Computed values

| formula | space group | theory | onset of direct absorption at 10 per μm [eV] | direct absorption at 589 nm [per μm] | efficiency of an ideal solar cell 0.5 μm thick by direct absorption [%] |
|---|---|---|---|---|---|
| CaHg3F8 | Pm-3m | r2SCAN shifted to the HSE06 gap | 5.19 | 0.00 | 0.0 |